{"formula": "rhombohedral Ti4WAl2C3", "sg": "R3m", "case": "neutral titanium vacancy (VTi) (site 3 of 4), 40-site supercell", "xc": "r2SCAN+SOC", "DOS near E_F (about ±0.4 eV) [states/eV per atom]": 0.451}